First-principles data

[GW (G0W0@r²SCAN)] Be2BO3F in R-3c: calculated widest gap near the Fermi level = 9.230 eV, calculated gap between filled and empty levels = 9.230 eV
[PBEsol+DMFT] CoPdNi3 in R3m, (11-20)-oriented surface, 3.8 Å thick layer: largest lasting moment of a d shell in the paramagnet = 1.637 μB, largest instantaneous moment of a d shell = 1.899 μB, mass enhancement of the quasiparticles = 4.246
[r²SCAN] Ta2MoCN2 in Pm: lattice constant a = 5.176 Å, lattice constant b = 2.889 Å, lattice constant c = 5.233 Å, density = 12.13 g/cm³, mean distance to the nearest neighbour = 2.072 Å, mean distance from Mo to its 6 nearest neighbours = 2.159 Å
[GGA-PBEsol] BaIn2Te4 in P4/nbm: formation energy = -0.75 eV per atom
[r²SCAN] CaLaCuTe3 in Cmcm, neutral Cu on the Te site (Cu_Te) (6-fold site), 36-atom supercell: calculated widest gap near the Fermi level = 0.709 eV, calculated gap between filled and empty levels = 0.000 eV
[MACE-MPA-0+D3(BJ) (machine-learned potential)] SnZrBr6 in C2/m: bulk modulus = 17 GPa
[HISS] K2Sn3Te5 in C2/m, (100)-oriented surface, 13.6 Å thick layer: electron affinity = 3.42 eV
[SevenNet-l3i5 (machine-learned potential)] Sr6ZrO8 in Fm-3m: longitudinal speed of sound in a polycrystal = 5.856 km/s, transverse speed of sound in a polycrystal = 3.391 km/s, elastic Debye temperature = 428.8 K
[HSE] Ir4Mg2CdSi in Fmm2: volume = 14.4 Å³ per atom
[r²SCAN+rVV10] MnNi2S6 in C2/m, 2D sheet, 2L: ionization energy = 5.92 eV
[r²SCAN] LaRh2NiGa4 in R-3m: density of states within about 0.4 eV of the Fermi level = 0.440 states/eV per atom
[r²SCAN] YNi2Zn in Pmma, Pd-on-Ni substitution (Pd_Ni) (11-fold site), 12.5% Pd-doped: density of states within about 0.4 eV of the Fermi level = 0.663 states/eV per atom